orthorhombic Sr$_2$GdO$_4$ (100) surface in Pbam, film thickness 12.2 Å by r²SCAN -> work function φ 5.20 eV
monoclinic Ca$_2$Mn$_3$ReO$_{16}$ in Cm by rVV10 -> V/N 14.9 Å³ per atom
orthorhombic WVO$_4$ in Pmn2$_1$ by r²SCAN+rVV10 -> density of electronic states g(E) within roughly 0.4 eV on either side of the Fermi level 0.310 states/eV per atom, DOS spin polarization near E$_F$ 44.86 %, maximum spin magnetic moment on a single atom 1.464 μB
3R beta-CuCNS, Al$_\text{C}$ center, 1 out of 13 by r²SCAN -> calculated maximum gap around the Fermi energy 0.944 eV, calculated electronic gap between occupied and empty levels 0.526 eV; vs measured: CuCNS (β, R3m): optical gap 3.6 eV (p-type, absorption edge at 345 nm, diffuse reflectance)
tetragonal Pd$_{14}$AuBi in P4/mmm, neutral H$_\text{i}$ center, relative to the pure elements, supercell of 32 atoms by HSE06 (remark: doubtful: it includes the strain energy of another functional's geometry) -> defect formation enthalpy ΔH$_f$ -0.36 eV
orthorhombic TaW$_4$Al$_6$ in Amm2 by r²SCAN -> average nearest-neighbor distance around W (CN = 13) 2.849 Å
trigonal Mg$_4$Sn$_3$Ge$_3$O$_{16}$ in P3m1, neutral V$_\text{Mg}$ center (site 1 of 4), 26-atom host supercell by GGA-PBEsol -> net spin magnetization integrated over the cell 2 μB, maximum spin magnetic moment on a single atom 0.351 μB
Sr2Cu2CoO2Se2 in I4/mmm, (100) surface, 7.8 Å film by HSE06 (remark: doubtful) -> ionization potential (IP) 4.09 eV